Relaxed structures from a DFT study of interstitial Li at the As core of the 30° Shockley partial in GaAs (F-43m)

They can include metastable forms and reference structures, such as a clean host or a free molecule. Learned potentials proposed many of the starting structures, and made any amorphous part.

The defect in the dipole's cell (As288Ga288Li, charge -2, net moment 1 μB), relaxed in r2SCAN:
577
Lattice="21.4436 -19.6645 0.9696 20.3312 19.6645 -0.8532 0 0 16.0337" pbc="T T T"
As 12.503 9.405 -0.344
Ga 28.738 10.244 -0.301
As 17.207 6.126 -0.176
As 24.163 6.118 -0.152
Ga 26.469 6.941 -0.209
As 19.495 9.386 -0.16
As 26.441 9.391 -0.216
Ga 14.836 10.213 -0.224
Ga 21.811 10.197 -0.158
As 14.856 12.674 -0.198
Ga 24.118 13.466 -0.159
As 21.922 2.844 -0.072
Ga 17.265 3.671 -0.112
Ga 24.225 3.666 -0.098
Ga 19.524 6.933 -0.147
As 21.807 12.648 -0.124
Ga 17.187 13.482 -0.127
As 24.133 15.91 -0.087
As 17.241 15.937 -0.041
Ga 19.57 16.765 -0.015
As 12.845 -0.43 0.062
Ga 12.93 -2.881 0.208
Ga 26.859 -2.866 0.242
As 10.652 -3.722 0.346
As 29.299 -6.942 0.419
Ga 10.696 -6.157 0.393
As 31.644 -3.586 0.401
Ga 31.627 -6.068 0.506
As 8.398 -6.989 0.578
Ga 6.097 -2.912 0.688
Ga 34.001 -2.806 0.867
Ga 3.979 0.301 0.893
As 6.229 -0.525 1.083
As 41.186 -0.436 1.123
Ga 38.914 0.41 1.175
As 34.169 -0.364 1.287
As 4.277 2.804 1.277
Ga 6.688 3.587 1.429
Ga 34.498 3.752 1.51
As 6.685 6.071 1.483
As 34.535 6.195 1.533
Ga 9.017 6.917 1.595
Ga 11.338 10.253 1.632
As 11.439 2.777 1.731
As 32.199 2.994 1.676
As 13.702 6.122 1.738
Ga 29.919 6.999 1.662
As 29.902 9.434 1.674
As 9.345 -0.511 1.834
Ga 13.74 3.656 1.812
Ga 27.685 3.677 1.85
As 27.632 6.132 1.787
Ga 16.025 6.939 1.813
As 16.009 9.398 1.792
As 22.972 9.382 1.842
Ga 18.333 10.207 1.842
Ga 25.281 10.202 1.798
As 25.273 12.647 1.826
As 25.388 2.849 1.911
As 18.446 2.851 1.911
Ga 20.753 3.663 1.921
As 20.692 6.117 1.864
Ga 23.003 6.931 1.853
As 18.342 12.664 1.878
Ga 20.663 13.478 1.892
Ga 23.021 16.763 1.948
As 16.283 -0.418 2.039
As 23.215 -0.431 2.046
As 30.044 -0.411 1.955
Ga 11.598 0.301 2.043
Ga 18.573 0.399 2.033
Ga 25.515 0.395 2.01
As 20.703 15.933 1.975
As 18.738 -16.791 2.221
Ga 21.056 -15.965 2.204
As 14.097 -3.693 2.222
As 21.04 -3.695 2.182
Ga 16.39 -2.87 2.17
Ga 23.353 -2.884 2.194
As 21.12 -13.51 2.274
Ga 16.509 -12.667 2.314
Ga 23.446 -12.702 2.304
As 16.508 -10.217 2.324
As 23.463 -10.243 2.314
Ga 18.819 -9.409 2.294
As 18.79 -6.957 2.262
As 25.775 -6.973 2.328
Ga 14.152 -6.141 2.301
Ga 21.104 -6.149 2.26
As 28.052 -3.685 2.292
Ga 30.372 -2.824 2.326
Ga 11.879 -9.415 2.412
Ga 25.79 -9.432 2.376
As 11.855 -6.974 2.388
Ga 28.098 -6.142 2.395
Ga 9.528 -2.859 2.374
Ga 32.172 0.654 2.379
As 30.461 -10.266 2.511
As 32.796 -6.934 2.546
Ga 7.246 -6.184 2.607
As 7.252 -3.76 2.648
Ga 35.138 -6.149 2.765
As 35.189 -3.691 2.85
Ga 37.546 -2.891 2.945
As 2.818 -0.433 2.953
Ga 0.546 0.408 3.039
Li 5.864 1.147 2.958
As 37.789 -0.438 3.168
Ga 35.509 0.367 3.259
As 7.933 2.77 3.541
As 35.627 2.857 3.465
Ga 33.382 7.016 3.55
As 10.205 6.109 3.634
Ga 10.263 3.639 3.676
Ga 31.092 3.851 3.689
As 31.059 6.265 3.673
Ga 12.526 6.952 3.717
As 12.512 9.422 3.664
Ga 28.747 10.218 3.702
As 14.949 2.852 3.849
As 28.849 2.86 3.841
As 17.205 6.125 3.832
Ga 26.473 6.944 3.797
As 19.498 9.388 3.847
As 26.441 9.391 3.79
Ga 14.842 10.228 3.785
As 14.854 12.689 3.813
Ga 24.132 13.47 3.847
Ga 8.404 0.244 3.897
As 21.923 2.844 3.936
Ga 17.261 3.669 3.894
Ga 24.224 3.663 3.91
As 24.168 6.116 3.855
Ga 19.523 6.933 3.861
Ga 21.815 10.202 3.85
As 21.817 12.655 3.884
Ga 17.187 13.489 3.886
As 24.157 15.921 3.918
Ga 15.109 0.399 4.026
Ga 22.045 0.391 4.039
Ga 28.914 0.379 3.979
As 17.237 15.945 3.981
Ga 19.57 16.77 3.999
As 12.834 -0.439 4.062
As 19.746 -0.423 4.051
As 26.629 -0.429 4.056
As 22.202 -16.795 4.201
Ga 17.592 -15.966 4.245
Ga 24.543 -15.98 4.229
As 17.561 -3.687 4.185
As 24.533 -3.707 4.225
Ga 12.942 -2.886 4.232
Ga 19.865 -2.875 4.171
As 17.652 -13.507 4.304
As 24.609 -13.521 4.31
Ga 19.967 -12.692 4.286
As 19.977 -10.235 4.299
Ga 15.348 -9.399 4.334
Ga 22.297 -9.428 4.313
As 15.318 -6.953 4.304
As 22.273 -6.971 4.278
Ga 24.594 -6.163 4.315
Ga 17.623 -6.138 4.261
Ga 26.848 -2.873 4.259
Ga 26.948 -12.721 4.415
As 26.969 -10.251 4.396
As 13.041 -10.209 4.408
As 29.303 -6.942 4.426
Ga 10.701 -6.179 4.408
As 10.669 -3.746 4.351
As 31.658 -3.586 4.406
Ga 29.299 -9.419 4.489
Ga 31.632 -6.07 4.512
As 8.404 -7.013 4.575
Ga 6.135 -2.916 4.688
Ga 34.038 -2.846 4.861
Ga 32.252 0.651 4.862
As 6.251 -0.465 4.983
Ga 3.966 0.392 5.009
As 41.179 -0.43 5.156
Ga 38.886 0.409 5.221
As 34.372 -0.431 5.282
As 4.283 2.86 5.259
Ga 6.673 3.668 5.446
Ga 34.517 3.759 5.483
As 6.671 6.128 5.468
As 34.541 6.2 5.53
As 32.235 2.976 5.638
Ga 9.014 6.926 5.608
Ga 11.339 10.256 5.643
As 11.455 2.83 5.746
As 13.708 6.136 5.749
Ga 29.913 7.009 5.706
As 29.899 9.442 5.702
Ga 13.765 3.676 5.827
Ga 27.677 3.681 5.828
As 27.628 6.136 5.796
Ga 16.031 6.945 5.822
As 16.012 9.402 5.799
As 22.971 9.381 5.849
Ga 18.337 10.208 5.85
Ga 25.282 10.199 5.806
As 25.273 12.645 5.836
As 30.24 -0.354 5.95
As 25.383 2.849 5.92
As 18.444 2.851 5.918
Ga 20.753 3.662 5.929
As 20.692 6.116 5.872
Ga 23.003 6.93 5.859
As 18.348 12.663 5.883
Ga 20.669 13.478 5.899
As 16.282 -0.419 6.049
Ga 18.575 0.398 6.041
Ga 25.482 0.395 6.045
As 20.715 15.934 5.981
Ga 23.04 16.75 5.952
As 9.443 -0.478 6.059
As 23.194 -0.433 6.068
Ga 11.697 0.392 6.055
As 18.735 -16.791 6.237
Ga 21.06 -15.97 6.22
As 14.105 -3.701 6.239
As 21.038 -3.696 6.192
Ga 16.394 -2.871 6.182
Ga 23.349 -2.884 6.204
As 21.123 -13.513 6.286
Ga 16.513 -12.663 6.318
Ga 23.452 -12.708 6.318
As 16.509 -10.215 6.331
As 23.468 -10.246 6.326
Ga 18.819 -9.408 6.302
As 18.789 -6.957 6.271
As 25.786 -6.975 6.338
Ga 14.155 -6.147 6.313
Ga 21.101 -6.149 6.269
As 28.075 -3.668 6.296
Ga 9.518 -2.919 6.35
Ga 30.399 -2.787 6.324
Ga 11.879 -9.418 6.429
Ga 25.799 -9.442 6.392
As 11.857 -6.979 6.406
Ga 28.109 -6.131 6.401
As 30.463 -10.261 6.522
As 32.794 -6.932 6.558
Ga 7.253 -6.211 6.599
As 7.25 -3.783 6.647
Ga 35.133 -6.147 6.784
As 35.174 -3.688 6.885
Ga 37.525 -2.879 6.963
As 2.88 -0.452 7.012
Ga 7.401 0.337 7.104
Ga 0.593 0.406 7.051
As 37.7 -0.418 7.208
Ga 35.408 0.449 7.337
As 7.809 2.779 7.454
As 35.607 2.908 7.482
As 10.177 6.068 7.641
Ga 33.382 6.993 7.557
Ga 10.186 3.575 7.689
Ga 31.092 3.728 7.676
As 31.08 6.178 7.672
Ga 12.503 6.929 7.727
As 12.504 9.406 7.672
Ga 28.738 10.242 7.715
As 28.819 2.881 7.84
As 17.206 6.126 7.841
Ga 26.469 6.939 7.808
As 26.44 9.389 7.8
Ga 14.837 10.213 7.793
As 14.857 12.674 7.819
Ga 28.996 0.436 7.913
As 21.923 2.843 7.946
As 14.952 2.855 7.863
Ga 17.265 3.67 7.905
Ga 24.226 3.666 7.919
As 24.163 6.118 7.865
Ga 19.524 6.933 7.87
As 19.497 9.387 7.857
Ga 21.813 10.198 7.859
As 21.813 12.65 7.894
Ga 17.189 13.482 7.89
Ga 24.128 13.463 7.861
As 24.153 15.91 7.935
As 26.697 -0.418 8.034
Ga 15.112 0.402 8.038
As 17.245 15.938 7.976
Ga 19.577 16.765 8.003
As 12.83 -0.433 8.083
As 19.737 -0.425 8.065
Ga 22.032 0.39 8.056
As 22.226 -16.798 8.211
As 17.561 -3.691 8.197
As 24.542 -3.699 8.229
Ga 12.928 -2.887 8.232
Ga 19.864 -2.878 8.183
Ga 17.591 -15.959 8.257
Ga 24.574 -15.993 8.26
As 17.649 -13.501 8.313
As 24.621 -13.531 8.327
Ga 19.965 -12.689 8.293
As 19.978 -10.233 8.306
Ga 15.346 -9.408 8.344
Ga 22.298 -9.424 8.32
As 15.316 -6.96 8.316
As 22.277 -6.967 8.284
Ga 24.599 -6.156 8.319
Ga 17.621 -6.143 8.272
Ga 26.859 -2.866 8.259
As 26.973 -10.269 8.418
As 13.04 -10.227 8.418
As 29.299 -6.943 8.436
Ga 10.695 -6.162 8.413
As 10.648 -3.725 8.372
As 31.642 -3.586 8.417
Ga 26.966 -12.747 8.451
Ga 29.297 -9.419 8.5
Ga 31.626 -6.069 8.523
As 8.395 -6.992 8.594
Ga 6.132 -2.933 8.679
Ga 33.999 -2.806 8.882
As 6.36 -0.548 9.058
As 41.192 -0.435 9.137
Ga 4.084 0.365 9.055
Ga 38.917 0.412 9.188
As 34.16 -0.363 9.298
As 4.292 2.825 9.297
Ga 6.683 3.537 9.491
Ga 34.497 3.753 9.526
As 6.69 6.044 9.502
As 34.534 6.195 9.549
Ga 9.01 6.915 9.617
Ga 11.337 10.252 9.649
As 32.198 2.995 9.693
Ga 29.917 7 9.68
As 29.9 9.436 9.693
As 11.412 2.802 9.753
Ga 13.732 3.654 9.829
As 13.697 6.121 9.755
As 27.631 6.132 9.804
Ga 16.022 6.935 9.83
As 16.007 9.396 9.809
Ga 25.278 10.191 9.815
As 25.266 12.633 9.847
As 9.249 -0.545 9.934
As 25.389 2.849 9.928
As 18.443 2.85 9.928
Ga 20.752 3.661 9.938
Ga 27.685 3.677 9.866
As 20.69 6.114 9.881
Ga 23 6.927 9.87
As 22.968 9.377 9.859
Ga 18.332 10.205 9.859
As 18.342 12.662 9.894
Ga 20.664 13.476 9.909
As 30.041 -0.411 9.972
Ga 11.543 0.339 10.018
Ga 25.518 0.395 10.027
As 20.708 15.932 9.992
Ga 23.029 16.757 9.967
As 16.273 -0.42 10.06
As 23.219 -0.432 10.065
Ga 18.568 0.398 10.052
As 18.743 -16.79 10.238
Ga 21.065 -15.969 10.222
As 14.095 -3.695 10.243
As 21.043 -3.697 10.2
Ga 16.388 -2.872 10.188
Ga 23.355 -2.884 10.211
As 21.123 -13.512 10.29
Ga 16.509 -12.668 10.331
Ga 23.449 -12.704 10.321
As 16.509 -10.219 10.341
As 23.465 -10.244 10.331
Ga 18.82 -9.41 10.311
As 18.792 -6.958 10.279
As 25.776 -6.974 10.344
Ga 21.105 -6.151 10.278
Ga 14.15 -6.143 10.32
As 28.052 -3.686 10.308
Ga 30.372 -2.824 10.343
Ga 11.878 -9.416 10.43
Ga 25.792 -9.434 10.394
As 11.852 -6.975 10.409
Ga 28.098 -6.143 10.412
Ga 9.487 -2.91 10.399
Ga 32.167 0.655 10.394
As 30.461 -10.268 10.528
As 32.795 -6.935 10.563
Ga 7.236 -6.205 10.626
As 7.22 -3.785 10.679
Ga 35.136 -6.15 10.781
As 35.186 -3.692 10.865
Ga 37.542 -2.892 10.959
As 2.822 -0.443 10.981
Ga 0.549 0.41 11.049
As 37.777 -0.438 11.172
Ga 35.5 0.368 11.267
As 35.626 2.857 11.48
As 7.917 2.764 11.567
Ga 33.382 7.015 11.566
Ga 10.22 3.644 11.711
Ga 31.091 3.852 11.706
As 10.206 6.114 11.652
As 31.058 6.266 11.69
Ga 12.523 6.953 11.736
As 12.512 9.423 11.681
Ga 28.744 10.219 11.723
As 17.2 6.121 11.849
Ga 26.472 6.942 11.815
As 26.44 9.388 11.809
Ga 14.84 10.228 11.802
As 14.852 12.689 11.829
Ga 8.268 0.301 11.941
As 14.938 2.852 11.866
As 28.849 2.86 11.859
Ga 17.255 3.665 11.911
Ga 24.224 3.662 11.927
As 24.167 6.115 11.872
Ga 19.519 6.93 11.878
As 19.495 9.384 11.865
Ga 21.811 10.198 11.868
As 21.812 12.65 11.902
Ga 17.184 13.488 11.902
Ga 24.127 13.465 11.867
As 24.152 15.913 11.941
Ga 15.069 0.397 12.029
Ga 28.913 0.379 11.996
As 21.922 2.843 11.952
As 17.232 15.943 11.994
Ga 19.562 16.769 12.012
As 12.771 -0.435 12.061
As 19.747 -0.424 12.065
As 26.63 -0.429 12.074
Ga 22.046 0.39 12.054
As 22.21 -16.795 12.22
As 17.562 -3.688 12.201
As 24.535 -3.708 12.242
Ga 12.924 -2.881 12.242
Ga 19.865 -2.876 12.187
Ga 17.593 -15.965 12.26
Ga 24.556 -15.983 12.255
As 17.652 -13.507 12.32
As 24.613 -13.523 12.326
Ga 19.967 -12.693 12.301
As 19.978 -10.236 12.315
Ga 22.298 -9.43 12.33
As 15.319 -6.954 12.32
As 22.275 -6.973 12.295
Ga 24.595 -6.164 12.331
Ga 17.624 -6.139 12.277
Ga 26.849 -2.874 12.276
Ga 26.956 -12.728 12.427
As 26.97 -10.256 12.412
As 13.042 -10.21 12.425
Ga 15.348 -9.4 12.35
As 29.303 -6.943 12.442
Ga 10.693 -6.18 12.427
As 10.653 -3.744 12.379
As 31.658 -3.586 12.423
Ga 29.299 -9.42 12.506
Ga 31.631 -6.07 12.529
As 8.396 -7.011 12.601
Ga 6.122 -2.904 12.729
Ga 34.037 -2.845 12.876
Ga 32.251 0.65 12.878
As 6.222 -0.466 13.02
Ga 3.993 0.419 12.977
As 41.147 -0.429 13.149
Ga 38.864 0.41 13.223
As 34.372 -0.431 13.297
As 4.289 2.863 13.282
Ga 6.669 3.659 13.465
Ga 34.517 3.759 13.499
As 6.673 6.122 13.486
As 34.541 6.199 13.547
Ga 9.014 6.925 13.626
As 32.235 2.975 13.654
Ga 29.913 7.009 13.723
As 29.899 9.442 13.721
Ga 11.338 10.256 13.66
As 11.451 2.831 13.762
Ga 13.757 3.674 13.848
Ga 27.677 3.681 13.846
As 13.706 6.134 13.766
As 27.628 6.135 13.814
Ga 16.028 6.943 13.84
As 16.009 9.4 13.816
Ga 25.281 10.199 13.825
As 25.383 2.849 13.937
As 18.441 2.85 13.934
Ga 20.751 3.661 13.945
As 20.691 6.114 13.888
Ga 23.002 6.929 13.875
As 22.97 9.38 13.867
Ga 18.333 10.205 13.867
As 25.271 12.645 13.856
As 18.342 12.659 13.9
Ga 20.662 13.475 13.915
As 16.268 -0.419 14.049
As 30.241 -0.354 13.967
Ga 18.566 0.397 14.047
As 20.7 15.928 13.995
Ga 23.018 16.752 13.962
As 9.404 -0.46 14.066
As 23.194 -0.434 14.084
Ga 11.663 0.39 14.086
Ga 25.482 0.395 14.062
Ga 21.058 -15.969 14.235
As 14.098 -3.697 14.246
As 21.038 -3.697 14.208
Ga 16.389 -2.87 14.193
Ga 23.349 -2.885 14.221
As 18.732 -16.791 14.252
As 21.122 -13.513 14.302
Ga 16.514 -12.664 14.334
Ga 23.454 -12.711 14.334
As 16.509 -10.215 14.348
As 23.469 -10.249 14.343
Ga 18.819 -9.408 14.318
As 18.79 -6.957 14.287
Ga 14.152 -6.145 14.325
Ga 21.102 -6.15 14.285
As 28.076 -3.668 14.313
Ga 30.4 -2.787 14.342
Ga 11.879 -9.418 14.444
Ga 25.799 -9.442 14.406
As 11.856 -6.979 14.421
As 25.786 -6.975 14.354
Ga 28.109 -6.132 14.418
Ga 9.499 -2.894 14.376
As 30.463 -10.26 14.54
As 32.793 -6.932 14.575
Ga 7.246 -6.196 14.627
As 7.236 -3.768 14.688
Ga 35.133 -6.147 14.801
As 35.173 -3.688 14.901
As 2.789 -0.446 14.928
Ga 37.523 -2.879 14.979
Ga 0.536 0.409 15.042
As 37.7 -0.418 15.224
Ga 7.367 0.299 15.18
Ga 35.408 0.448 15.354
As 7.813 2.761 15.469
As 35.605 2.907 15.499
Ga 33.383 6.993 15.573
Ga 10.19 3.563 15.713
Ga 31.093 3.726 15.692
As 10.179 6.06 15.659
As 31.081 6.176 15.688
Ga 12.502 6.928 15.745
Ga 28.997 0.436 15.931
As 14.957 2.854 15.878
As 28.82 2.88 15.857
Ga 15.117 0.4 16.046
As 19.732 -0.425 16.074
As 26.697 -0.418 16.051
Ga 22.029 0.39 16.069
As 22.213 -16.799 16.23
As 17.558 -3.689 16.209
As 24.541 -3.699 16.246
Ga 19.861 -2.877 16.196
Ga 17.589 -15.959 16.273
Ga 24.565 -15.996 16.254
As 17.649 -13.501 16.33
As 24.617 -13.534 16.347
Ga 19.964 -12.689 16.309
As 19.977 -10.232 16.322
Ga 22.297 -9.424 16.336
As 15.315 -6.958 16.329
As 22.277 -6.967 16.3
Ga 24.598 -6.156 16.335
Ga 17.62 -6.141 16.286
As 26.971 -10.264 16.434
As 13.04 -10.227 16.433
Ga 15.346 -9.407 16.359
Ga 26.96 -12.74 16.455
Ga 29.296 -9.417 16.516
